GeSi<sub>2</sub>N<sub>4</sub> (space group Fd-3m), anion: N / r2SCAN meta-GGA / hydrolysis energy (forming NH<sub>3</sub>): -1.22 eV per H₂O
CuMg23Mo7ReN32 (space group P1), anion: N / r2SCANh / hydrolysis energy (forming NH<sub>3</sub>): -2.34 eV per H₂O